First-principles data

PET-MAD-S 1.6 (machine-learned potential) gives Pb$_{5}$SnPt$_{6}$ in No. 155 (-2.25% biaxial (0001) strain at constant perpendicular cell length) a minimum optical phonon frequency ω$_{min}$ at the Γ point (imaginary modes negative) of 56.10 1/cm.
r2SCAN predicts that ScGd$_{3}$C in No. 221 has a minimum optical phonon frequency ω$_{min}$ at the Γ point (imaginary modes negative) of 87.53 1/cm.
PET-OMat-S (machine-learned potential) predicts that GaNiSb in No. 166 has a minimum optical phonon frequency ω$_{min}$ at the Γ point (imaginary modes negative) of 61.08 1/cm.
PBEsol predicts that HgBeS$_{2}$ in No. 122 has a minimum optical phonon frequency ω$_{min}$ at the Γ point (imaginary modes negative) of 44.66 1/cm, a mean electronic dielectric constant ε$_{∞}$ of 7.481 and a n$_{∞}$ (orientational average) of 2.735.
PET-OMat-S (machine-learned potential) gives MnHgCdMgO$_{4}$ in No. 8 (remark: not the ground state) a minimum optical phonon frequency ω$_{min}$ at the Γ point (imaginary modes negative) of 37.09 1/cm.
PET-OMAD-S (machine-learned potential) predicts that Cu$_{3}$AsS$_{4}$ in No. 215 ((001) biaxial strain, ε = +0.8%) has a minimum optical phonon frequency ω$_{min}$ at the Γ point (imaginary modes negative) of 73.35 1/cm.
r2SCAN predicts that TiRhCuGa in F-43m (-2.4% biaxial strain in the (111) plane) has a minimum optical phonon frequency ω$_{min}$ at the Γ point (imaginary modes negative) of 111.5 1/cm.
PBEsol gives AgRhMo in No. 44 a minimum optical phonon frequency ω$_{min}$ at the Γ point (imaginary modes negative) of 141.5 1/cm.